Si5C3 in R3m (+2% uniaxial strain along [0001], other dimensions held) was studied in r2SCAN+D3(BJ)-ATM, where its density of electronic states g(E) within roughly 0.2 eV on either side of the Fermi level equals 0.161 states/eV per atom, its energy difference ΔE with respect to the unstrained lattice equals 7.007 meV per atom and its σ_uniaxial (tensile > 0) equals 8.784 GPa.
Within WC, D03 Fe3Ga in Fm-3m is found to have a total magnetic moment per atom of 1.5 Bohr magnetons per atom.
Within r²SCAN, cubic Ca6ZrSe8 in Fm-3m (-0.75% (001) biaxial strain) is found to have an energy difference ΔE with respect to the unstrained lattice of 1.103 meV per atom and a ⟨σ∥⟩ (tension positive) of -0.880 GPa.
orthorhombic Cd3HgSSe3 in Amm2 was studied in LAK, where its harmonic mean of the directional hole effective masses equals 0.213 m_e.
Within r²SCAN, trigonal Cd2Mg2STe3 in P3m1 is found to have a ρ of 4.510 g/cm3, a mean NN distance of 2.704 Å, an a-axis lattice constant of 4.469 Å, a c lattice constant of 14.65 Å and an average distance from the Mg site to its 4 nearest neighbors of 2.724 Å.
Within RS-DDH, orthorhombic KGaH2 in Cmcm is found to have a calculated band gap of 2.1 eV.
LiAgMgSiSe3Te in P1 was studied in MACE-MPA-0 (machine-learned potential), where its enthalpy of formation equals -0.7 eV atom⁻¹.
Within HSE06, orthorhombic MgZn4SeTe4 in Imm2 is found to have a calculated band gap of 2.3 eV.
Within MACE-MPA-0 (machine-learned potential), monoclinic Rb2AcBiS4 in P2/m (under 6 GPa pressure) is found to have a V/N of 28 Å³/atom.
cubic Sn3P4 in P-43m was studied in AK13, where its calculated min. direct gap equals 1.657 eV.
Within HSE06, K2NiBr5 in I4mm is found to have a maximum local spin moment of 1.165 μ_B.
rhombohedral Cd4Zn4S5Se3 in R3m was studied in PET-OMAD-S (machine-learned potential), where its bulk modulus K equals 62 GPa.
trigonal TeBiI in P3m1 was studied in rVV10, where its V/N equals 39 Å³/atom.
Within HSE06, Y2S2Te in Immm is found to have an a-axis lattice constant of 4.190 Å, a b-axis lattice constant of 5.341 Å, a c lattice constant of 13.49 Å, a ρ of 4.066 g/cm3, a mean NN distance of 2.790 Å and a mean bond length at the S site for 4-fold coordination of 2.722 Å.
Within r²SCAN, rhombohedral SrCaPt3Zn in R3m (uniaxial strain ε = -0.75% along [1-100]) is found to have an a-axis lattice constant of 5.595 Å, a c lattice constant of 12.58 Å, a ρ of 11.31 g/cm3, a mean NN distance of 2.788 Å, a shortest bond length from Sr to its first coordination sphere of 3.097 Å and a maximum distance from Sr to its first-shell neighbors of 3.408 Å.
tetragonal BaCaF4 in I41/amd (constrained to the SrCaF4 lattice) was studied in HSE06 (remark: without LO-TO splitting), where its highest optical phonon frequency at Γ equals 414 1/cm.